Computed values

Calculations on β-Ga2O3 (C2/m) with 4.17% Re occupancy of the Ga sublattice (N_Re = 1.6×10²¹ cm⁻³) (periodic array of neutral dopants, site beside 6 O, at the undoped r2SCAN lattice, site symmetry m, no spin-orbit coupling) with HSE06 on r2SCAN geometries (remark: not checked against measurements) yield a share of the conduction band edge on Re of 7.1 % and a spin splitting of the conduction band edge (minority minus majority) of 0.048 eV.